Calculated properties

monoclinic Bi4P4TeS3 (Pm) / PBEsol / theoretical density 7.088 g/cm^3 / mean nearest-neighbor separation 2.614 Å / lattice constant a 7.681 Å / lattice parameter b 3.729 Å / c-axis lattice parameter 9.679 Å / interaxial angle β in the conventional cell 90.18 degrees
LaSc3Lu4S12 (Pm) / r2SCAN / theoretical density 5.082 g/cm^3 / mean nearest-neighbor separation 2.606 Å / lattice constant a 6.457 Å / lattice parameter b 9.830 Å / c-axis lattice parameter 6.994 Å / interaxial angle β in the conventional cell 90.23 degrees
monoclinic Sn2Ge2SeS5 (P2_1) / r2SCAN+rVV10 / theoretical density 4.129 g/cm^3 / mean nearest-neighbor separation 2.321 Å / lattice constant a 6.864 Å / lattice parameter b 10.17 Å / c-axis lattice parameter 7.425 Å / interaxial angle β in the conventional cell 105.2 degrees
9R-barium metagermanate (R-3m) / r2SCAN / theoretical density 6.546 g/cm^3 / mean nearest-neighbor separation 2.097 Å / lattice constant a 5.684 Å / c-axis lattice parameter 21.05 Å / average nearest-neighbor distance around Ge (CN = 6) 1.922 Å [experiment: BaGeO3 (hexagonal): density = 4.73 g/cm³]
monoclinic ScIn2GaAl3N7 (Cm) / r2SCAN / theoretical density 4.984 g/cm^3 / mean nearest-neighbor separation 1.946 Å / lattice constant a 10.90 Å / lattice parameter b 3.264 Å / c-axis lattice parameter 9.850 Å / interaxial angle β in the conventional cell 95.47 degrees
monoclinic RhNi3Pt (Cm) / r2SCAN / theoretical density 12.72 g/cm^3 / mean nearest-neighbor separation 2.533 Å / lattice constant a 8.133 Å / lattice parameter b 3.667 Å / c-axis lattice parameter 5.776 Å / interaxial angle β in the conventional cell 134.0 degrees
orthorhombic Mg3La2YAg3 (Amm2) / r2SCAN / theoretical density 5.563 g/cm^3 / mean nearest-neighbor separation 2.980 Å / lattice constant a 4.316 Å / lattice parameter b 13.61 Å / c-axis lattice parameter 7.755 Å / average nearest-neighbor distance around La (CN = 11) 3.404 Å
monoclinic Ge2SbTeSe2 (Pm) / r2SCAN+rVV10 / theoretical density 5.574 g/cm^3 / mean nearest-neighbor separation 2.591 Å / lattice constant a 8.170 Å / lattice parameter b 3.806 Å / c-axis lattice parameter 10.59 Å / interaxial angle β in the conventional cell 90.89 degrees
Li2Cd2Ti (P4/m) / PBEsol / theoretical density 5.460 g/cm^3 / mean nearest-neighbor separation 2.754 Å / lattice constant a 7.579 Å / c-axis lattice parameter 3.034 Å / average nearest-neighbor distance around Ti (CN = 12) 3.025 Å
orthorhombic Nb6Fe2CuNi (Fmm2) / r2SCAN / theoretical density 8.336 g/cm^3 / mean nearest-neighbor separation 2.446 Å / lattice constant a 8.538 Å / lattice parameter b 14.14 Å / c-axis lattice parameter 5.225 Å / average Cu nearest-neighbor distance 2.228 Å
trigonal VSn3Se8 (P-3m1) / r2SCAN+D3(BJ) / theoretical density 5.851 g/cm^3 / mean nearest-neighbor separation 2.617 Å / lattice constant a 7.609 Å / c-axis lattice parameter 5.880 Å / average nearest-neighbor distance around Sn (CN = 6) 2.706 Å / average nearest-neighbor distance around V (CN = 6) 2.556 Å
trigonal LaScCu3Ni (P3m1) / r2SCAN / theoretical density 6.774 g/cm^3 / mean nearest-neighbor separation 2.605 Å / lattice constant a 4.200 Å / c-axis lattice parameter 6.951 Å / average nearest-neighbor distance around Cu (CN = 7) 2.625 Å / average nearest-neighbor distance around Ni (CN = 7) 2.603 Å
triclinic PdFe3CuNi2 (P1) / r2SCAN / theoretical density 8.982 g/cm^3 / mean nearest-neighbor separation 2.487 Å / lattice constant a 4.432 Å / lattice parameter b 4.434 Å / c-axis lattice parameter 4.489 Å / average nearest-neighbor distance around Cu (CN = 12) 2.568 Å
trigonal InGeTe3 (P-31m) / r2SCAN+rVV10 / theoretical density 5.918 g/cm^3 / mean nearest-neighbor separation 2.632 Å / lattice constant a 7.152 Å / c-axis lattice parameter 7.224 Å / average nearest-neighbor distance around Ge (CN = 4) 2.536 Å
åkermanite-type Sr2CuSi2O7 / HSE06 / theoretical density 4.035 g/cm^3 / mean nearest-neighbor separation 1.801 Å / lattice constant a 8.122 Å / c-axis lattice parameter 5.077 Å / average nearest-neighbor distance around Sr (CN = 8) 2.687 Å
monoclinic Ga2In8AsP3Sb6 (Pm) / r2SCAN / theoretical density 5.347 g/cm^3 / mean nearest-neighbor separation 2.631 Å / lattice constant a 7.603 Å / lattice parameter b 4.427 Å / c-axis lattice parameter 18.22 Å / interaxial angle β in the conventional cell 97.81 degrees
monoclinic AgCdGaTe2Se (Cc) / HSE06 / theoretical density 5.699 g/cm^3 / mean nearest-neighbor separation 2.578 Å / lattice constant a 7.728 Å / lattice parameter b 13.10 Å / c-axis lattice parameter 7.701 Å / interaxial angle β in the conventional cell 111.1 degrees
monoclinic lead tetroxide (Pb3O4) (P2_1/c) / r2SCAN+rVV10 / theoretical density 8.873 g/cm^3 / mean nearest-neighbor separation 2.184 Å / lattice constant a 8.394 Å / lattice parameter b 5.187 Å / c-axis lattice parameter 5.937 Å / interaxial angle β in the conventional cell 96.92 degrees [experiment: Pb3O4 (minium, P42/mbc): density = 8.926 g/cm³ (298 K, X-ray density)]
orthorhombic Sr2FePtSn6 (Amm2) / PBEsol / theoretical density 7.615 g/cm^3 / mean nearest-neighbor separation 2.692 Å / lattice constant a 6.758 Å / lattice parameter b 6.728 Å / c-axis lattice parameter 10.92 Å / average nearest-neighbor distance around Fe (CN = 5) 2.493 Å
cubic WAu3 (Fm-3m) / r2SCAN / theoretical density 18.96 g/cm^3 / mean nearest-neighbor separation 2.804 Å / lattice constant a 6.475 Å / average nearest-neighbor distance around W (CN = 8) 2.804 Å / average nearest-neighbor distance around Au (CN = 8) 2.804 Å
hexagonal germanium oxide / r2SCAN / theoretical density 4.257 g/cm^3 / mean nearest-neighbor separation 1.746 Å / lattice constant a 4.989 Å / c-axis lattice parameter 5.681 Å / average nearest-neighbor distance around Ge (CN = 4) 1.749 Å [experiment: density = 4.228 g/cm³ (α-quartz type, 298 K), a = 4.986, c = 5.647 Å (hexagonal)]
monoclinic NbMo4WCN5 (Pm) / r2SCAN / theoretical density 10.02 g/cm^3 / mean nearest-neighbor separation 2.172 Å / lattice constant a 5.004 Å / lattice parameter b 2.891 Å / c-axis lattice parameter 8.512 Å / interaxial angle β in the conventional cell 90.12 degrees
monoclinic BaZnSeS (P2/m) / PBEsol / theoretical density 4.064 g/cm^3 / mean nearest-neighbor separation 2.587 Å / lattice constant a 6.973 Å / lattice parameter b 5.213 Å / c-axis lattice parameter 7.086 Å / interaxial angle β in the conventional cell 95.47 degrees
cubic Zr4CuAu3In4 (P-43m) / r2SCAN / theoretical density 9.325 g/cm^3 / mean nearest-neighbor separation 2.735 Å / lattice constant a 6.409 Å / average nearest-neighbor distance around Au (CN = 8) 2.795 Å / average nearest-neighbor distance around Cu (CN = 8) 2.719 Å
InGa3As4 (Amm2) / HSE06 (remark: doubtful: two programs disagree under PBEsol) / theoretical density 5.048 g/cm^3
orthorhombic CdZn2HgSTe3 (Amm2) / PBEsol / theoretical density 6.228 g/cm^3 / mean nearest-neighbor separation 2.552 Å / lattice constant a 4.341 Å / lattice parameter b 8.587 Å / c-axis lattice parameter 12.28 Å / average nearest-neighbor distance around Hg (CN = 4) 2.754 Å
YMoO4 (I41/amd) / r2SCAN / theoretical density 4.824 g/cm^3 / mean nearest-neighbor separation 1.904 Å / lattice constant a 7.187 Å / c-axis lattice parameter 6.635 Å / average nearest-neighbor distance around Y (CN = 8) 2.381 Å
monoclinic BaZn2SiGeO7 (P2_1/m) / r2SCAN / theoretical density 4.553 g/cm^3 / mean nearest-neighbor separation 1.804 Å / lattice constant a 7.630 Å / lattice parameter b 6.664 Å / c-axis lattice parameter 7.737 Å / interaxial angle β in the conventional cell 116.9 degrees
tetragonal Ta8Pb (I4/mmm) / r2SCAN / theoretical density 16.34 g/cm^3 / mean nearest-neighbor separation 2.831 Å / average nearest-neighbor distance around Ta (CN = 14) 3.083 Å
CaMgMo2O8 (P2) / r2SCAN / theoretical density 4.460 g/cm^3 / mean nearest-neighbor separation 1.876 Å / average nearest-neighbor distance around Mg (CN = 6) 2.159 Å / average nearest-neighbor distance around Ca (CN = 6) 2.306 Å
BaSrAgB2S6 (Cm) / r2SCAN / theoretical density 3.669 g/cm^3 / mean nearest-neighbor separation 2.101 Å / lattice constant a 11.79 Å / lattice parameter b 6.265 Å / c-axis lattice parameter 7.338 Å / interaxial angle β in the conventional cell 114.1 degrees
tetragonal Ba4Co4Si3Ge (I4mm) / PBEsol / theoretical density 5.203 g/cm^3 / mean nearest-neighbor separation 2.585 Å / lattice constant a 5.545 Å / c-axis lattice parameter 19.55 Å / average nearest-neighbor distance around Si (CN = 4) 2.244 Å / average nearest-neighbor distance around Ge (CN = 4) 2.321 Å